Computed values

Crystal, Symmetry, Case, Functional, Result
CeRuSn, C2/m, -, N12, density of states within about 0.2 eV of the Fermi level 1.971 states/eV per atom
La6ZnIn(100), I4/mmm, 13.2 Å film, r2SCAN+SOC, density of states within about 0.2 eV of the Fermi level 1.158 states/eV per atom
CaIrGaAl(11-20), R3m, 12.8 Å film, DFT (r2SCAN), density of states within about 0.2 eV of the Fermi level 0.425 states/eV per atom
Au2Al, -, "(001) film, about 11 Å thick, with Cu for the outermost Au", WC, density of states within about 0.2 eV of the Fermi level 0.270 states/eV per atom
Ta4GaB(101), P4/mcc, 9.6 Å film, SOGGA, density of states within about 0.2 eV of the Fermi level 0.716 states/eV per atom
Y8FeGa2(110), C2/m, 14.3 Å film, DFT (LDA), density of states within about 0.2 eV of the Fermi level 1.181 states/eV per atom
TaNbCo2, P21/m, "(010) surface, 3.9 Å film", vdW-DF2, density of states within about 0.2 eV of the Fermi level 1.102 states/eV per atom
PdNi, -, "(001)-oriented film, about 9 Å thick ({311} on the underlying cubic axes)", DFT (PBEsol), density of states within about 0.2 eV of the Fermi level 1.506 states/eV per atom; spin polarisation near the Fermi level -75.52 %; largest spin moment on one atom 0.825 μB
Y3Zn2Si4(110), C2/m, 11.3 Å film, hybrid DFT (HSE06), density of states within about 0.2 eV of the Fermi level 0.322 states/eV per atom
WRh2Co, -, "(100)-oriented film, about 8 Å thick ({0001} on the underlying hexagonal axes), with Mo for the outermost Co", hybrid DFT (HSE06), density of states within about 0.2 eV of the Fermi level 0.533 states/eV per atom; spin polarisation near the Fermi level -0.86 %; largest spin moment on one atom 2.061 μB
Hf5Zn3(110), P4/mmm, 9.0 Å film, hybrid DFT (HSE06), density of states within about 0.2 eV of the Fermi level 0.807 states/eV per atom
TaRh3, P63/mmc, -, hybrid DFT (HSE06), density of states within about 0.2 eV of the Fermi level 0.503 states/eV per atom